Calculated properties

| Crystal | Symmetry | System | Theory | Average displacement of first-nearest-neighbor atoms away from the defect site [Å] | Largest displacement of a host atom [Å] |
|---|---|---|---|---|---|
| 4H-BaRuO3 | P63/mmc | neutral Ba vacancy (site 1 of 2), 40-atom cell | PBEsol | 0.018 | 0.315 |
| zirconium tantalum carbide ZrTaC2 | R-3m, rhombohedral | neutral zirconium-on-tantalum antisite (ZrTa), supercell of 28 atoms | r2SCAN | 0.052 | 0.053 |
| gallium aluminum arsenide GaAl2As3 | P3m1, trigonal | neutral missing arsenic atom (VAs) (next to 1 Al and 3 Ga), supercell of 24 atoms | PBEsol | -0.201 | 0.531 |
| Hf3Zr2N5 | R-3m | neutral N vacancy (site 1 of 3), 30-atom cell | r2SCAN | 0.041 | 0.051 |
| SnGe3Si2N8 | Pm, monoclinic | neutral tin-on-silicon antisite (SnSi) (site 2 of 2), supercell of 42 atoms | PBEsol | 0.243 | 0.478 |
| yttrium scandium nitride YSc5N6 | P2/m, monoclinic | neutral missing scandium atom (VSc) (site 1 of 3), supercell of 24 atoms | r2SCAN | 0.170 | 0.191 |
| molybdenum nitride MoN | P6_3/mmc, hexagonal | neutral missing molybdenum atom (VMo) (site 1 of 2), supercell of 32 atoms | PBEsol | 0.027 | 0.166 |
| Ga6AlAs6Sb | P1, triclinic | neutral aluminum-on-gallium antisite (AlGa) (site 1 of 6), supercell of 28 atoms | PBEsol | -0.002 | 0.007 |
| Ge15Si | P3m1, trigonal | neutral missing germanium atom (VGe) (site 3 of 15), supercell of 48 atoms | PBE | -0.316 | 0.410 |
| scandium gallium oxide ScGa3O6 | R3, rhombohedral | neutral missing gallium atom (VGa) (site 3 of 3), supercell of 40 atoms | PBE | 0.198 | 0.300 |
| Al3SbP2 | Cc, monoclinic | neutral missing phosphorus atom (VP) (site 2 of 2), supercell of 36 atoms | r2SCAN | -0.153 | 0.531 |
| TiMoSe2Te2 | P-6m2 | neutral Ti vacancy, 24-atom cell | rev-vdW-DF2 | 0.023 | 0.039 |
| InAlB2P4 | R3m, rhombohedral | neutral missing phosphorus atom (VP) (next to 1 Al and 3 B), supercell of 32 atoms | r2SCAN | 0.585 | 0.933 |
| GeSiO4 | C2221 | neutral Ge-on-Si antisite, 24-atom cell | PBE | 0.127 | 0.146 |
| NbWS3Se | P3m1, trigonal | neutral sulfur-on-tungsten antisite (SW), supercell of 24 atoms | rev-vdW-DF2 | 0.061 | 0.150 |
| HfTi2GeO8 | Pmmm, orthorhombic | neutral missing titanium atom (VTi) (site 2 of 2), supercell of 36 atoms | PBEsol | 0.166 | 0.231 |
| sodium manganese antimonide NaMnSb | P4/nmm, tetragonal | neutral missing manganese atom (VMn), supercell of 24 atoms | PBEsol | -0.126 | 0.142 |
| Li2ZrTeO6 | R3, rhombohedral | neutral zirconium-on-tellurium antisite (ZrTe), supercell of 40 atoms | PBEsol | 0.130 | 0.185 |
| SnSi7 | Pm | neutral Sn vacancy, under -1% of biaxial strain in the (001) plane ({10-10} on the underlying hexagonal axes), 32-atom cell | PBEsol | -0.485 | 0.687 |
| TaNbSSe3 | P3m1, trigonal | neutral missing tantalum atom (VTa), supercell of 24 atoms | PBE+D3(BJ) | -0.019 | 0.084 |
| Mg5S4Te | R-3m, rhombohedral | neutral missing magnesium atom (VMg) (site 2 of 3), supercell of 30 atoms | PBEsol | 0.084 | 0.399 |
| Sc2InGaO6 | P-3m1 | neutral Ga-on-Sc antisite, 30-atom cell | PBEsol | -0.085 | 0.114 |
| SnGeO4 | I-4m2, tetragonal | neutral tin-on-germanium antisite (SnGe), supercell of 30 atoms | PBE | 0.114 | 0.157 |
| Al2B3N5 | Cm, monoclinic | neutral missing aluminum atom (VAl) (site 2 of 2), supercell of 30 atoms | PBEsol | 0.041 | 0.187 |
| strontium hydride SrH2 | Fm-3m, cubic | neutral missing strontium atom (VSr), supercell of 24 atoms | r2SCAN | 0.328 | 0.328 |
| yttrium scandium indium nitride Y3Sc4InN8 | Pmmm, orthorhombic | neutral yttrium-on-scandium antisite (YSc), supercell of 32 atoms | PBEsol | 0.071 | 0.087 |
| CuPt-ordered InGaSb2 | R3m, rhombohedral | neutral missing antimony atom (VSb) (next to 1 Ga and 3 In), supercell of 28 atoms | PBEsol | -0.372 | 0.678 |
| Li16Nb2N8O | R-3, rhombohedral | neutral missing lithium atom (VLi) (next to 6 Li and 4 N), supercell of 27 atoms | PBE | -0.081 | 0.220 |
| Ga3PAs2 | P3m1 | neutral As vacancy (site 2 of 2), under +0.5% of biaxial strain in the (0001) plane ({111} on the underlying cubic axes), 24-atom cell | PBE | -0.113 | 0.441 |
| titanium aluminum nitride Ti2AlN | Cmcm, orthorhombic | neutral missing nitrogen atom (VN), biaxial ε∥ = -0.5%, (10-10) plane in the ordered lattice's basis, cell size 32 atoms | PBEsol | 0.052 | 0.063 |
| yttrium scandium indium nitride YSc3InN5 | Imm2, orthorhombic | neutral missing scandium atom (VSc) (site 2 of 3), supercell of 30 atoms | PBEsol | 0.174 | 0.191 |
| vanadium niobium oxide VNbO4 | P-42_1m, tetragonal | neutral missing vanadium atom (Va(V)), supercell of 24 atoms | PBEsol | 0.166 | 0.276 |